First-principles data

When tetragonal IrRhCo2(100) [I-4m2, tetragonal] (3.6 Å film) is calculated with hybrid DFT (HSE06), the calculated bandgap is 0.00 eV.
When tetragonal Cs2LiAgBr3Cl [P4mm, tetragonal] is calculated with MACE-MPA-0 (machine-learned potential), the C11 is 17.50 GPa, the C12 is 20.10 GPa, the C13 is 7.90 GPa, the C33 is 27.11 GPa, the C44 is 4.24 GPa and the max. Γ phonon freq. (computed cell) is 379.2 cm^-1.
We ran DFT (LDA) on a La-on-Mo substitution in hexagonal MgMoN2 [P63/mmc, hexagonal] (1 in 8) and found that its calculated E_gap (HOMO-LUMO) is 0.000 eV.
We ran DFT-PBEsol on a F-on-O substitution in monoclinic AgCu2O4 [C2/c, monoclinic] (1 in 16) and found that its N(E) within ~0.4 eV of E_F is 0.466 states/eV per atom.
We ran DFT-PBEsol on orthorhombic Cs2CdPb [Cmcm, orthorhombic] and found that its bulk modulus B_0 is 11 GPa.
When tetragonal AuAlS2 [P42/m, tetragonal] is calculated with DFT (r2SCAN), the calculated maximum gap around the Fermi energy is 3.532 eV and the calculated E_gap (HOMO-LUMO) is 3.532 eV.
When tetragonal SrYSe2F(100) [P4/nmm, tetragonal] (10.1 Å film) is calculated with DFT-PBEsol, the E_surf is 0.78 J m⁻².
We ran DFT (r2SCAN) on Ti2ZrMoTe8 [P2/m] (remark: not the ground state; doubtful: it includes the strain energy of another functional's geometry) and found that its heat of formation is -0.70 eV per atom.
When monoclinic Sc2V3O8 [C2/m, monoclinic] is calculated with DFT (LDA), the N(E) within ~0.4 eV of E_F is 0.605 states/eV per atom, the degree of spin polarisation around E_F is 43.67 % and the max. atomic spin moment m_s is 1.406 μ_B.
When S substituting for Sb in CdGaSbSe [R3m] (1 in 13) is calculated with SOGGA11 (remark: doubtful), the substitution energy E_sub is 0.23 eV.
We ran BEEF-vdW on cubic U4Pd3PtAu16 [P-43m, cubic] and found that its N(E) within ~0.4 eV of E_F is 1.008 states/eV per atom, its degree of spin polarisation around E_F is 52.70 % and its max. atomic spin moment m_s is 2.482 μ_B.
We ran DFT (LDA) on tetragonal UCuBi2(100) [P4/nmm, tetragonal] (9.0 Å film) (remark: not the ground state) and found that its magnetic moment is 0.59 Bohr magnetons per atom.
When neutral Co on the Nb site in cubic Nb3Co [Pm-3n, cubic] (32-atom cell) is calculated with HSEsol, the N(E) within ~0.4 eV of E_F is 0.610 states/eV per atom.
When a Br-on-Se substitution (site 5 of 5) in monoclinic Hf2TiSSe5 [Cm, monoclinic] (1 in 15) is calculated with HSE06+D3(BJ) (remark: doubtful: it includes the strain energy of another functional's geometry), the substitution energy E_sub is -0.24 eV.
When a Ga-on-Cd substitution in orthorhombic Cd2ZnO3 [Imm2, orthorhombic] (1 in 10) is calculated with hybrid DFT (HSE06), the calculated maximum gap around the Fermi energy is 1.181 eV and the calculated E_gap (HOMO-LUMO) is 0.000 eV.
When a neutral Ga interstitial in InGa2Al3P6 [P-4m2] (24-atom cell) is calculated with DFT (LDA) (remark: doubtful), the cell spin magnetic moment is 0.000 μ_B and the max. atomic spin moment m_s is 0.000 μ_B.